Computed values

compound, space group, case, experiment, functional, remark, result
MgIn₂S₄, P6₃mc, under uniaxial strain of +0.5% in the [1-100] direction, -, DFT (LDA), -, calculated minimum vertical band gap 0.528 eV
HfSe₃, Cmcm, -, "HfSe3 (ZrSe3 type, P21/m): optical gap 1.02 eV (diffuse reflectance spectroscopy)", DFT (LDA), doubtful: the gap is so narrow that the bands may be crossed or inverted, calculated band gap 0.1 eV